Formula & Symmetry & Theory & Remark & Enthalpy of mixing ΔH$_{mix}$ from the Fmm2 end members Cu$_2$HgSiS$_2$Te$_2$ and Cu$_2$HgSiSe$_2$Te$_2$ [meV per atom] \\
\hline
HgCu$_2$SiSeSTe$_2$ & Cm & DFT (LDA) & doubtful: it includes the strain energy of another functional's geometry & 3.428 \\